DFT results

Compound  Case  Functional  Remark  Barrier height from the adsorbed reactant to the transition state [eV]  Apparent activation energy relative to the gas-phase reactant [eV]
Ni(PF3)4* → Ni(PF3)3* + PF3* on the (111) face of NiSi, Ni/Si-terminated, with 3.9 I nm⁻² preadsorbed  slab cell with a surface area of 1.54 nm²  r²SCAN+rVV10//rev-vdW-DF2  the same calculation in rev-vdW-DF2 missed its lab check on clean surfaces' barriers  1.35  0.69